Computed values

Within HSE06, Co on Si's site in 3C-SiC (F-43m) (net spin 1 μB at charge 0 and 2 μB at charge -1, in a metastable form at charge -1) (remark: such values missed their lab check) is found to have an emission width at 0 K (electron capture at charge 0) of 0.37 eV and an emission width at 0 K (hole capture at charge -1) of 0.35 eV.

Within r²SCAN, Ge on Al's site next to La on Al's site in alpha-Al2O3 (R-3c) (in its lowest form at each charge) (remark: one charge would lose its carrier to a band; not checked against measurements) is found to have a transition level above valence band (+2/+1) of -0.05 eV, a pressure coefficient of the transition level's height above the valence band (+2/+1) of -3 meV/GPa and a pressure coefficient of the transition level's depth below the conduction band (+2/+1) of 52 meV/GPa.

Within ωB97M-V/C-PCM//B3LYP-D4, attack by two HF(aq) on the SiN_x model cluster Si(OH)F$_2$-NHSiH$_3$ with rupture of the Si–N bond (3 further explicit waters, etchant at 1 mol/L, its parts already together, associative path) (remark: this method missed its lab check; the change with temperature is unreliable; ωB97M-V's Si-N barriers are far below those from measured etch rates) is found to have a log10 of the Eyring rate per bond in s⁻¹ (80 °C, 1 mol/L of preassociated etchant) of 3.9.

Al on Zn's site next to Li on Zn's site in wurtzite ZnO (P63mc) (charge 0, Cs symmetry) was studied in r²SCAN, where its mean distance from Al to 4 O neighbours (for the defect's Al) equals 1.790 Å, its mean distance from Li to 3 O neighbours (for the defect's Li) equals 1.951 Å and its net spin moment equals 0 μB.

Within r²SCAN ΔSCF on r²SCAN+rVV10 geometries, a C atom (in C12H33HfN4; bonded to 3 H and N; one of 4 alike) of reacted Hf(NEtMe)4 (turned into C12H33HfN4 (with H from the slab, on Ga and O)) on non-crystalline InGaZnO$_4$ carrying 6.9 OH per nm² of surface (coverage 0.43 per nm²) (remark: its lab check passed, but had no case like this; one small patch, and a learned potential made the glass; the surface is metastable, as it has a lower form; other products may be lower) is found to have a core-level C 1s binding energy (from the vacuum level of the adsorbate-free surface, calibrated to one measured line) of 290.07 eV.

Within HSE06 on r²SCAN+rVV10 geometries, orthorhombic Hf$_{0.5}$Zr$_{0.5}$O$_2$ (space group Pbca, antipolar) (clamped to the polar phase's (101) plane at +1% biaxial strain, in its own lowest orientation, one quasi-random Hf16Zr16O64 cell) (remark: not checked against measurements) is found to have a calculated band gap of 5.6 eV.

a single-atom Ni adsorbate on the Se face of unsupported Janus 2H WSSe monolayer was studied in r²SCAN+rVV10 with spin–orbit coupling (remark: such values missed their lab check), where its transition level above valence band (+1/0) equals -0.35 eV, its transition level below conduction band (+1/0) equals 1.93 eV, its transition level relative to the vacuum level (+1/0) equals -5.78 eV, its transition level above valence band (0/-1) equals 1.94 eV, its transition level below conduction band (0/-1) equals -0.36 eV and its transition level relative to the vacuum level (0/-1) equals -3.48 eV.

A Ga atom (bonded to 5 O; to 4 O without the defect; 3.91 Å from the defect) at an O vacancy holding two H (charge 0; as two H on metals; the missing O was bonded to 2 Ga and 2 Zn; nearest metals Ga at 2.2 Å, Ga at 2.4 Å, Zn at 2.5 Å, Zn at 2.6 Å and Ga at 3.6 Å) in amorphous ternary oxide containing gallium and zinc in a mole ratio of 2 to 1 was studied in LAK on r²SCAN geometries (remark: such values missed their lab check; a learned potential made the glass; the sign means little, as η is near 1), where its quadrupole coupling C_Q of ⁷¹Ga equals 14.3 MHz.

Within r²SCAN on r²SCAN+rVV10 geometries, an O atom (bonded to C; O-C 1.15 Å) of intact adsorbed Cr(CO)6 on HfO$_2$($\bar{1}$11) (monoclinic, hydroxylated, 2.3 terminal OH nm⁻² + 2.3 bridging OH nm⁻²) (coverage 0.76 per nm²) (remark: a bond of the surface opens) is found to have a Bader charge of O (ground state) of -1.15 e, a Bader charge of O (with the core hole, counting its charge) of -0.68 e and an adsorbate's gain of Bader electrons with the core hole (which overstates the charge transfer) of 0.16.

a 2-atom Mn cluster on bare C54-TiSi$_2$(001) (lowest flat-lying form) was studied in r²SCAN+rVV10 (remark: the thin slab distorts; the surface is metastable, as it has a lower form), where its shortest Mn-Mn distance within the cluster equals 2.85 Å, its shortest distance to a surface Si atom equals 2.41 Å, its net Bader charge on the cluster equals 0.29 e, its net Hirshfeld spin moment on the cluster equals 8.0 μB and its adhesion energy against the free cluster frozen in this shape (positive if bound) equals 5.23 eV.

Within HSE06, lanthanum-site manganese in hexagonal La$_2$O$_3$ (P$\bar{3}$m1) (charge -1, spin 5/2, about C3v symmetry, nucleus: Mn with 4 O at 2.08 to 2.15 Å, part of the defect and with the most spin) (remark: not checked against measurements) is found to have a quadrupole coupling eQVzz/h of ⁵⁵Mn of 46.6 MHz and a field-gradient asymmetry η of 0.00.

Within binary-encounter-Bethe (BEB) theory on Hartree-Fock orbitals with an ωB97M-V threshold, gaseous YCl2(NiPr2) (name: dichloro(diisopropylamido)yttrium) (remark: not checked against measurements) is found to have a peak total electron-impact ionization cross section of 27.5 Å² and an electron energy at the peak of the ionization cross section of 74 eV.

A zirconium interstitial in ZrSi$_2$ (Cmcm) was studied in r²SCAN (remark: not checked against measurements; a lower path may exist), where its migration volume (along a) equals -9.3 Å³ and its Vineyard attempt frequency (along a) equals 110 THz.

A substitutional palladium impurity in diamond (C) (charge +1, spin 1/2, about C3v symmetry, nucleus: Pd with 12 C at 1.85 to 2.56 Å, part of the defect, 1.86 Å from the atom with the most spin) was studied in HSE06, where its net spin on the atom (in its Voronoi cell) equals 0.198 electrons, its net s spin on the atom (in its PAW sphere) equals 0.001 electrons, its net p spin on the atom (in its PAW sphere) equals 0.072 electrons, its net d spin on the atom (in its PAW sphere) equals 0.105 electrons and its net f spin on the atom (in its PAW sphere) equals 0.001 electrons.

Within ωB97X-V, the transition state of the gas-phase abstraction Ni(tmeda)Cl2 + NH2 → Ni(CH3N(CH2)CH2CH2N(CH3)CH3)Cl2 + NH3 (doublet path; tmeda: tetramethylethylenediamine) (remark: spin-contaminated) is found to have a C-H distance (breaking bond) of 1.23 Å, a C-H Mayer bond order (breaking bond) of 0.71, a N-H distance (forming bond) of 1.50 Å and a N-H Mayer bond order (forming bond) of 0.30.

2H-WSe$_2$ (P63/mmc) substitutionally doped with carbon to 6.7×10²⁰ cm⁻³ (2.08% of the selenium sites) (bulk layered crystal, periodic array of neutral dopants, at the undoped r2SCAN+rVV10 lattice, no spin-orbit coupling) was studied in TASK on r²SCAN+rVV10 geometries (remark: not checked against measurements), where its energy of the conduction valley at 0.25 of the way from K to H relative to the band edge (undoped host) equals 0.097 eV, its change on doping in the energy of the conduction valley at 0.25 of the way from K to H relative to the band edge equals -0.099 eV and its depth of the valence valley at K below the valence band edge (undoped host) equals 0.222 eV.

amorphous AlN with one added Ge atom (charge 0, mean over cells' lowest sites) was studied in r²SCAN (remark: a learned potential made the glass), where its Bader charge of Ge equals -0.34 e and its net spin moment equals 0.0 μB.

Within r²SCAN, an O atom (neighbours Ga at 1.89 Å (which has 5 O), Ga at 1.96 Å (5 O), In at 2.33 Å (5 O), In at 2.64 Å (6 O); 2.73 Å from the defect) at interstitial H (charge -1; as H on metal; nearest metals In at 1.9 Å, In at 2.2 Å, In at 2.7 Å, In at 2.8 Å and Ga at 2.9 Å) in amorphous In-Ga-Zn-O (In:Ga:Zn = 3:2:1) (remark: not checked against measurements; a learned potential made the glass; usually not the lowest form at this charge; without the cell's charged background, about 0.2 eV higher per unit of positive charge; with the core hole its sign may differ) is found to have an initial-state O 1s binding-energy shift (relative to its element's mean in the defect-free film) of -0.08 eV and an initial-state O 1s binding-energy shift (relative to the same atom without the defect) of 0.46 eV.

The Te PKA in Sb$_2$Te$_3$ (tetradymite structure, bonded to 6 Sb, 140-atom cell at 0 K, at r2SCAN+rVV10's lattice, kicked along [0.07 -1 0.93 0.13], 47° from pointing at a bonded neighbour, on a line that passes 1.9 Å from the Te atom 4.0 Å ahead) was studied in r²SCAN molecular dynamics (remark: not checked against measurements), where its energy stored in the relaxed damage (after a recoil of 13.1 eV) equals 4.33 eV and its energy stored in the relaxed damage (after a recoil of 14.3 eV) equals 4.21 eV.

Within r²SCAN on r²SCAN+rVV10 geometries, a C atom (bonded to O and 3 C; one of 4 alike) of intact adsorbed Hf(OtBu)4 on bare Cu(111) (coverage 0.67 per nm²) (remark: a charge-transfer final state, so the main line may lie higher) is found to have a Bader charge of C (with the core hole, counting its charge) of -0.50 e and an adsorbate's gain of Bader electrons with the core hole (which overstates the charge transfer) of 0.43.

Within detailed balance with unit sticking on rev-vdW-DF2, AlH2(N(CH3)2) adsorbed on Al/Cu-terminated θ-CuAl2(101) (remark: this method missed its lab check on binding energies) is found to have a log10 of the desorption rate constant in s⁻¹ (200 °C) of -2.6, a log10 of the desorption rate constant in s⁻¹ (300 °C) of 0.9 and a log10 of the desorption rate constant in s⁻¹ (400 °C) of 3.4.

Within r²SCAN+rVV10, a one-layer CuInP$_2$Se$_6$ sheet adopting the CuInP$_2$S$_6$ structure (at -2% biaxial strain, relaxed from a polar start, dipole pointing up) (remark: this method missed its lab check) is found to have a height of the mobile cation above the layer's middle of 1.257 Å.

Within r²SCAN, a Ga atom (bonded to 4 O; 3.90 Å from the defect) at an O vacancy (charge 0; the missing O was bonded to 1 In, 1 Ga and 1 Zn; nearest metals In at 1.8 Å, Ga at 2.0 Å, Zn at 2.2 Å, In at 3.3 Å and In at 3.5 Å) in amorphous In-Ga-Zn-O (In:Ga:Zn = 2:3:1) (remark: not checked against measurements; a learned potential made the glass; includes a lasting rearrangement of the glass; with the core hole its sign may differ) is found to have an initial-state Ga 1s binding-energy shift (relative to its element's mean in the defect-free film) of 0.17 eV and an initial-state Ga 1s binding-energy shift (relative to the same atom without the defect) of -0.14 eV.

AlClF$_2$* dissociation to AlClF* + F* on the RuAl(110) surface exposing both Al and Ru was studied in r²SCAN+rVV10//rev-vdW-DF2 (remark: the same calculation in rev-vdW-DF2 missed its lab check; the slab's lower magnetic state isn't used; the top lies below the separated reactants or products), where its activation barrier from the adsorbed reactant equals 0.49 eV and its energy of the transition state relative to the gas-phase reactant equals -1.78 eV.

Within ωB97M-V/SMD//B3LYP-D4, the SiON wet-etch step in which H$_2$F$_3$⁻ cleaves the Si-O bond of the model cluster Si(NH$_2$)(OH)$_2$-OSiH$_3$ in water (3 further explicit waters, etchant at 1 mol/L, associative path) (remark: this method missed its lab check; the change with temperature is unreliable; probably overstates the barrier, as another protonated group would leave first) is found to have a Gibbs energy barrier at 80 °C (largest rise from the reactants or any minimum reached first) of 40.5 kJ/mol and a log10 of the Eyring rate per bond in s⁻¹ (80 °C, 1 mol/L of etchant) of 6.9.

Within HSE06 ΔSCF on r²SCAN+rVV10 geometries, a C atom (in C2H6In; bonded to 3 H and In; C-In 2.18 Å) of the adsorbed product of the step O-H* + InMe3 → O-InMe2* + CH4 on hydroxylated cubic bixbyite Y$_2$O$_3$(111) (3.1 bridging OH/nm²) (coverage 0.52 per nm²) (remark: its lab check passed, but had no case like this; the product may have lower forms) is found to have a core-level C 1s binding energy (from the vacuum level of the adsorbate-free surface, calibrated to one measured line) of 288.25 eV.

Within rev-vdW-DF2, an antiparallel two-layer stack with HfS$_2$ below, MgCl$_2$ above and atomic planes ordered AbC BaC from the bottom up (sites lettered from the bottom, anions in capitals, strained to a common lattice) (remark: not checked against measurements) is found to have an energy relative to AbC AcB stacking of 7.20 meV per unit cell, an interlayer spacing between the facing atomic planes of 3.117 Å, an electrostatic potential step (vacuum above minus below) of 74.9 mV, an interlayer shear mode of rigid layers of 15.4 cm-1 and an interlayer breathing mode of rigid layers of 37.7 cm-1.

Within LAK ΔSCF on r²SCAN geometries, an O atom (of a hydroxyl; neighbours In at 2.28 Å (which has 7 O), In at 2.35 Å (6 O), In at 2.58 Å (4 O); H at 0.967 Å; 0.97 Å from the defect) at interstitial H (charge -1; as a hydroxyl; nearest metals In at 2.6 Å, In at 2.7 Å, In at 2.7 Å, In at 2.9 Å and In at 2.9 Å) in amorphous-phase In$_2$O$_3$ (remark: a learned potential made the glass; metals trap two of the electrons, and in HSE06 such forms are almost never as stable as charge +1; includes a lasting rearrangement of the glass; without the cell's charged background, about 0.2 eV higher per unit of positive charge) is found to have a core-level O 1s binding-energy shift (relative to its element's mean in the defect-free film) of 0.93 eV.

Within PBEsol at r²SCAN's lattice, a pair made of aluminum-site boron and aluminum-site silicon in wurtzite AlN (charge 0, C1 symmetry, local vibrational mode: the 2nd highest of 3, mostly of atoms other than the defect's B and Si, in a phonon gap) (remark: its lab check passed, but had no case like this) is found to have a harmonic wavenumber of 596 cm-1.

Mo/Ag(111) (single adatom, 1.5% biaxial compression) was studied in r²SCAN+rVV10, where its distance to the nearest Ag atom (at the easiest hop's saddle) equals 2.77 Å, its height above the clean surface's outermost atom (at the easiest hop's saddle) equals 2.23 Å, its Bader charge (at the easiest hop's saddle) equals 0.37 e and its magnitude of its Hirshfeld spin moment (at the easiest hop's saddle) equals 4.67 μB.

Within RPBE on rescaled PBEsol geometries, the [1$\bar{1}$2] step on the (110) surface of Ir (Fm$\bar{3}$m) (unreconstructed, one layer high, from the vicinal (13 11 -1) surface with terraces 13.3 Å wide) (remark: the same calculation in r2SCAN+rVV10 missed its lab check; not converged with the slab's thickness or the k-mesh) is found to have a step formation energy per period of 176 meV and a step formation energy per length of 36.9 meV/Å.

Tellurium-site bismuth in zincblende CdTe was studied in DD-RSH-CAM (remark: this method missed its lab check on levels), where its zero phonon line (electron capture at charge 0) equals 1.18 eV, its relaxation energy (electron capture at charge 0) equals 0.34 eV, its mean phonon energy (electron capture at charge 0) equals 15 meV, its lower bound on the Huang Rhys factor (electron capture at charge 0) equals 22.6, its classical barrier to nonradiative capture (electron capture at charge 0) equals 0.52 eV and its emission peak if radiative (electron capture at charge 0) equals 0.84 eV.